Task: estimate the r2SCAN+rVV10 result for LaGaP (space group C2/m).
Answer: reflectivity (450 nm) 34 %, reflectivity (550 nm) 28 %, reflectivity (633 nm) 26 % and reflectivity (650 nm) 28 %

Task: estimate the r2SCAN+SOC result for C$_{14}$H$_{19}$NO$_{4}$ (space group P$\bar{1}$).
Answer: spin splitting of the valence band 0.00 meV, valence-band spin-splitting constant 0.00 eV Å, energy separation of the spin-split conduction bands 0.00 meV and spin-splitting strength α in the conduction band 0.00 eV Å

Task: estimate the r2SCAN result for ScRh$_{3}$Ga$_{2}$ (space group Cmmm).
Answer: abs. cross section per particle volume (small sphere in water, 400–700 nm) 13 μm²/μm³ and abs. cross section per particle volume (small sphere in water, 700–1350 nm) 5.7 μm²/μm³

Q: What does r2SCAN+U give for U$_{2}$PuO$_{6}$ (space group Immm)?
A: The closest Pu–O contact distance is 2.36 Å and the closest U–O contact distance is 2.36 Å.

Q: What does r2SCAN give for BaF$_{3}$ (space group R$\bar{3}$m)?
A: The effective mass of holes in the a–b plane is 15 m0 and the hole effective mass along c is 3.8 m0.

Q: What does r2SCAN shifted to the HSE06 gap give for RaGaSiH (space group P3m1)?
A: The theoretical absorption threshold measured from the band-gap energy is 0.35 eV, the photon energy at which the direct absorption coefficient reaches 10 μm⁻¹ is 1.54 eV, the direct contribution to the absorption coefficient at 589 nm is 23 per μm and the ideal solar conversion efficiency of a 0.5 micron thick PV cell without phonon-assisted absorption is 22.5 %.

Task: estimate the r2SCAN result for Tl4AgF12 (space group I4/mmm).
Answer: theoretical electronic band gap E$_{g}$ with SOC included 0.00 eV

Task: estimate the HSE06 result for ZnCoGe$_{2}$O$_{6}$ (space group P$\bar{1}$).
Answer: maximum absolute local magnetic moment on Co (atomic-sphere integration) 2.63 Bohr magnetons

Task: estimate the r2SCAN result for ZrV (space group P4/nmm).
Answer: electric field gradient V$_{zz}$ at Zr -2.44 ×10²¹ V/m², η$_{Q}$(Zr) 0.00, magnitude of the Zr quadrupole coupling constant 10.4 MHz, frequency of the uppermost Zr NQR line 3.12 MHz, electric field gradient V$_{zz}$ at V 1.21 ×10²¹ V/m² and η$_{Q}$(V) 0.00

Task: estimate the r2SCAN result for CaYCuS$_{3}$ (space group P2$_{1}$/m).
Answer: r2SCAN E$_{g}$ w/o SOC 0.86 eV

Q: What does r2SCAN give for Sc$_{4}$Co$_{7}$Si$_{6}$ (space group Im$\bar{3}$m)?
A: The Sc 3d contribution to N(E$_{F}$) in states per eV per Sc atom is 0.44, the Co 3d contribution to N(E$_{F}$) in states per eV per Co atom is 0.57 and the Si 3p contribution to N(E$_{F}$) in states per eV per Si atom is 0.20.

Task: estimate the r2SCAN result for Sr12InGa6 (space group Im-3).
Answer: local magnetic moment on Sr 0.05 Bohr magnetons and local magnetic moment on Ga 0.05 Bohr magnetons

Task: estimate the HSE06 result for Ba$_{3}$OsN$_{3}$ (space group P6$_{3}$/m).
Answer: theoretical band gap 0.49 eV

Task: estimate the r2SCAN result for CaCu2Al2 (space group I4/mmm).
Answer: width of the hyperbolic frequency range 0.00 eV and mean ε2 over 800–2500 nm (interband only, no Drude term) 28

Q: What does r2SCAN give for Cu5Au4 (space group P-1)?
A: The ΔH$_{f}$ is -0.01 eV/atom.

Task: estimate the r2SCAN result for Ca$_{3}$CuAl$_{3}$Ge$_{2}$ (space group P$\bar{6}$2m).
Answer: optical dielectric constant (real part, 633 nm) 1.1 and imaginary part of the dielectric constant at a wavelength of 633 nm 29

Q: What does r2SCAN+rVV10 give for HfPoS (space group P3m1)?
A: The Hf 5d contribution to N(E$_{F}$) in states per eV per Hf atom is 0.53, the Po 6p contribution to N(E$_{F}$) in states per eV per Po atom is 0.11 and the S 3p contribution to N(E$_{F}$) in states per eV per S atom is 0.12.

Task: estimate the r2SCAN result for Y2Ag3BiS6 (space group C2/m).
Answer: Ag 4d electron count per atom (filled states) 9.9, normalized first moment of the occupied Ag 4d projected density of states about the VBM -3.19 eV, Y 4d electron count per atom (filled states) 1.8, Bi 6s electron count per atom (filled states) 2.0, normalized first moment of the occupied Bi 6s projected density of states about the VBM -10.30 eV and Bi 6p electron count per atom (filled states) 2.1

Q: What does r2SCAN give for BaMgAl (space group I4/mmm)?
A: The interband contribution to ε$_{2}$ at 0.5 eV is 37, the interband contribution to ε$_{2}$ at 0.75 eV is 20, the interband contribution to ε$_{2}$ at 1 eV is 18, the interband contribution to ε$_{2}$ at 1.25 eV is 27, the interband contribution to ε$_{2}$ at 1.5 eV is 26 and the interband contribution to ε$_{2}$ at 2 eV is 20.

Task: estimate the r2SCAN result for Ba$_{2}$MgSn (space group Fm$\bar{3}$m).
Answer: bare conduction-electron plasma energy E$_{p}$ 1.94 eV, lowest plasmon energy 9.39 eV, solar absorptance α$_{s}$ (opaque) 45 %, luminous transmittance of a 10 nm thick film 21 % and mean ε2 over 800–2500 nm (interband only, no Drude term) 22

Task: estimate the r2SCAN+rVV10 result for NaLiPbCl$_{4}$ (space group Imma).
Answer: electron DOS mass m$_{de}$ 1.1 m0, conduction band effective density of states N$_{c}$ at room temperature 2.8e+19 cm⁻³, energy difference between the first and second conduction bands 0.21 eV, hole eff. mass 1.4 m0, hole density-of-states effective mass 1.7 m0 and 300 K effective density of valence-band states N$_{V}$ 5.4e+19 cm⁻³

Q: What does r2SCAN give for Mg$_{6}$InSn$_{5}$ (space group Immm)?
A: The wavelength of the dip in reflectivity is 670 nm and the reflectance at the local minimum of the reflection spectrum is 66 %.

Task: estimate the r2SCAN shifted to the HSE06 gap result for MnGeOSe (space group P2$_{1}$/c).
Answer: theoretical absorption threshold measured from the band-gap energy 0.18 eV, photon energy at which the direct absorption coefficient reaches 10 μm⁻¹ 2.58 eV, direct contribution to the absorption coefficient at 589 nm 0.048 per μm and ideal solar conversion efficiency of a 0.5 micron thick PV cell without phonon-assisted absorption 17.1 %

Task: estimate the r2SCAN+rVV10 result for NaIn$_{2}$PaTe$_{4}$ (space group P2/m).
Answer: Te 5s electron count per atom (filled states) 1.7, Te 5s-band center vs. E$_{F}$ (occupied states) -11.13 eV, Te 5p electron count per atom (filled states) 4.4 and Te 5p-band center vs. E$_{F}$ (occupied states) -2.67 eV

Task: estimate the r2SCAN result for RhAgSn$_{4}$ (space group I4/mcm).
Answer: average Bader charge of Rh -0.80 e, average Bader charge of Ag -0.14 e and average Bader charge of Sn 0.24 e

Q: What does r2SCAN+rVV10 give for K$_{3}$SeF (space group Pm$\bar{3}$m)?
A: The K 3p electron count per atom (filled states) is 6.0, the normalized first moment of the occupied K 3p projected density of states about the VBM is -13.53 eV, the Se 4p electron count per atom (filled states) is 5.3, the normalized first moment of the occupied Se 4p projected density of states about the VBM is -0.45 eV, the F 2p electron count per atom (filled states) is 5.8 and the normalized first moment of the occupied F 2p projected density of states about the VBM is -4.43 eV.

Task: estimate the r2SCAN result for δ1-lithium zinc phosphate.
Answer: electron DOS mass m$_{de}$ 0.54 m0, conduction band effective density of states N$_{c}$ at room temperature 9.8e+18 cm⁻³, energy difference between the first and second conduction bands 1.25 eV, hole eff. mass 4.4 m0, hole density-of-states effective mass 7.5 m0 and 300 K effective density of valence-band states N$_{V}$ 5.2e+20 cm⁻³

Task: estimate the r2SCAN result for Y$_{3}$Sc$_{5}$ (space group Pmm2).
Answer: ΔH$_{f}$ 0.04 eV/atom

Q: What does r2SCAN give for Na$_{2}$PdP (space group Cmcm)?
A: The theoretical band gap is 0.00 eV.

Task: estimate the r2SCAN result for LaNbPt$_{2}$Sn$_{2}$ (space group Pmn2$_{1}$).
Answer: La 5d electron count per atom (filled states) 2.3, normalized first moment of the occupied La 5d projected density of states about the VBM -2.33 eV, La 4f electron count per atom (filled states) 0.2, normalized first moment of the occupied La 4f projected density of states about the VBM -2.22 eV, Nb 4d electron count per atom (filled states) 4.1 and normalized first moment of the occupied Nb 4d projected density of states about the VBM -2.57 eV

Task: estimate the r2SCAN result for Ba2Pt4AgIn3 (space group P-4m2).
Answer: width of the hyperbolic frequency range 0.00 eV and mean ε2 over 800–2500 nm (interband only, no Drude term) 32

Task: estimate the r2SCAN result for Y$_{2}$Rh$_{3}$PdIn$_{2}$ (space group P3m1).
Answer: Y 4d contribution to N(E$_{F}$) in states per eV per Y atom 0.57, Rh 4d contribution to N(E$_{F}$) in states per eV per Rh atom 0.48, Pd 4d contribution to N(E$_{F}$) in states per eV per Pd atom 0.14, In 5s contribution to N(E$_{F}$) in states per eV per In atom 0.053 and In 5p contribution to N(E$_{F}$) in states per eV per In atom 0.43